HSE06 (relaxed in HSE06) + transition-state theory with r2SCAN prefactors predicts that oxygen vacancy in low-density amorphous InGaZnO₄ (5.24 g/cm³) (sample #8, 168 atoms) (remark: a learned potential made the glass; not checked against measurements) has an activation energy of the defect's diffusivity (charge +2, 100 to 400 °C) of 1.71 eV and a log10 of the diffusivity's Arrhenius prefactor in cm²/s (charge +2, 100 to 400 °C) of -1.0.